1. hexagonal EuCl₃: r2SCAN+U energy of the trivalent state relative to the divalent state -2.05 eV per ion, divalent-to-trivalent volume collapse 12.6 %